Calculations on ZnLa2C2 (I4/mmm) with MACE-MPA-0 (machine-learned potential) yield a min. optical phonon freq. at Γ (imag. as negative) of 93.84 cm^-1. Calculations on Y4LuP5 (I4/m, No. 87) with PET-OMat-S (machine-learned potential) yield a min. optical phonon freq. at Γ (imag. as negative) of 94.19 cm^-1. With PBEsol, we obtain for Ti4MoGeSi2 (Imm2, No. 44) a min. optical phonon freq. at Γ (imag. as negative) of 45.41 cm^-1. With MACE-MPA-0+D3(BJ) (machine-learned potential), we obtain for GdInCl6 (C2/c, No. 15) a min. optical phonon freq. at Γ (imag. as negative) of 26.78 cm^-1. With SevenNet-l3i5 (machine-learned potential), we obtain for NbNi7 (P-6m2) a min. optical phonon freq. at Γ (imag. as negative) of 105.0 cm^-1. With PET-MAD-S 1.6 (machine-learned potential), we obtain for Pb2MoWO8 (I-4, No. 82) a min. optical phonon freq. at Γ (imag. as negative) of 57.47 cm^-1. With PET-OMat-S (machine-learned potential), we obtain for Ti3Nb3Pd2 (R32) a min. optical phonon freq. at Γ (imag. as negative) of 109.4 cm^-1. With vdW-DF2, we obtain for Cs2TlBr3 (Immm, No. 71) a min. optical phonon freq. at Γ (imag. as negative) of 30.02 cm^-1. With PBEsol, we obtain for BaPtSi3 (I4mm, No. 107) ((001) plane strained biaxially by -1.5%) a min. optical phonon freq. at Γ (imag. as negative) of 119.8 cm^-1. With PET-OMat-S (machine-learned potential), we obtain for CaCu2GeSe4 (I-4, No. 82) a min. optical phonon freq. at Γ (imag. as negative) of 33.87 cm^-1. With SevenNet-0+D3(BJ) (machine-learned potential), we obtain for ScInSe3 (P2/m, No. 10) a min. optical phonon freq. at Γ (imag. as negative) of -63.81 cm^-1. With SOGGA, we obtain for Mn2CoPb (F-43m, No. 216) a min. optical phonon freq. at Γ (imag. as negative) of 159.1 cm^-1. With rVV10, we obtain for C10H8ClN3 (P-1, No. 2) a min. optical phonon freq. at Γ (imag. as negative) of 31.75 cm^-1. Calculations on InAlW2O8 (P-3m1) with MACE-MPA-0 (machine-learned potential) yield a min. optical phonon freq. at Γ (imag. as negative) of 30.54 cm^-1. With PBEsol, we obtain for Mg2Co2Ge (P4/mbm) a min. optical phonon freq. at Γ (imag. as negative) of 96.34 cm^-1. With PET-OMat-S (machine-learned potential), we obtain for Ta3GeN (Cmcm, No. 63) a min. optical phonon freq. at Γ (imag. as negative) of 78.62 cm^-1. With PET-OMat-S (machine-learned potential), we obtain for HfTi5Ga4 (P4/m) a min. optical phonon freq. at Γ (imag. as negative) of 85.57 cm^-1. Calculations on Si3C2Sn (P3m1, No. 156) with HSE06 yield a min. optical phonon freq. at Γ (imag. as negative) of 68.06 cm^-1. With PBEsol, we obtain for CuAuInSn2 (P3m1) a min. optical phonon freq. at Γ (imag. as negative) of 58.64 cm^-1. With PBEsol, we obtain for Na3CrCl6 (P-31c, No. 163) a min. optical phonon freq. at Γ (imag. as negative) of 37.05 cm^-1. With GFN1-xTB (tight binding), we obtain for B2PN (I-42d, No. 122) a min. optical phonon freq. at Γ (imag. as negative) of 377.9 cm^-1. With PBEsol, we obtain for CsScTe2 (P63/mmc, No. 194) a min. optical phonon freq. at Γ (imag. as negative) of 31.87 cm^-1. Calculations on HgCd4Se5 (I-4, No. 82) with PBEsol yield a min. optical phonon freq. at Γ (imag. as negative) of 34.70 cm^-1. With PET-OMat-S (machine-learned potential), we obtain for Hf2NbIn (Cmcm) a min. optical phonon freq. at Γ (imag. as negative) of 69.82 cm^-1.